At the r2SCAN+rVV10 level, orthorhombic IrVO4 [P21212] (no spin) shows a heat of formation of -1.80 eV atom⁻¹.
At the r2SCAN meta-GGA level, tetragonal Mn2PtO6 [P42/mnm] shows a computed E_gap of 0.63 eV.
At the r2SCAN meta-GGA level, cubic LaRh4As12 [Im-3] shows a heat of formation of -0.56 eV atom⁻¹.
According to r2SCAN meta-GGA, tetragonal RbLiMnO2 [P-4m2] has a crystallographic density Dx of 3.68 g/cm^3 and a cohesive energy per atom of 4.00 eV atom⁻¹.